Calculated properties

When an ordered monolayer of the alcohol C12H26O (R-OH → RO* + ½ H2, R = dodecyl) on clean Au(111) (4.58 molecules/nm², 1 per cell) is calculated with rev-vdW-DF2 (remark: without the herringbone reconstruction), the total number of gauche linkages in the tails is 0 per cell, the average number of molecule–surface bonds is 2 per molecule and the average adsorbate–substrate bond length d(O–Au) is 2.28 Å.
We ran rev-vdW-DF2 on an ordered monolayer of the alkene C10H20 (C-H* + R-CH=CH2 → C-CH2CH2R*, R = octyl) on diamond(111), with one H on each top C atom (5.21 molecules per nm², 2 per cell) and found that its total number of gauche linkages in the tails is 0 per cell, its average number of molecule–surface bonds is 1 per molecule and its mean bond length from the molecule's C to the surface's C is 1.59 Å.
We ran rev-vdW-DF2 on an ordered monolayer of the phosphonic acid C18H39O3P (R-PO(OH)2 → RPO3* + H2, R = octadecyl) on clean Ta(110) (5.21 molecules/nm², 2 per cell) and found that its total number of gauche linkages in the tails is 0 per cell, its average number of molecule–surface bonds is 5.5 per molecule and its average adsorbate–substrate bond length d(O–Ta) is 2.30 Å.
When an ordered monolayer of the thiol C4H10S (R-SH → RS* + H*, R = butyl, H* on a surface anion) on adsorbate-free AlN(10-10) (4.32 molecules/nm², 2 per cell) is calculated with rev-vdW-DF2, the total number of gauche linkages in the tails is 0 per cell, the average number of molecule–surface bonds is 1.5 per molecule and the average adsorbate–substrate bond length d(S–Al) is 2.39 Å.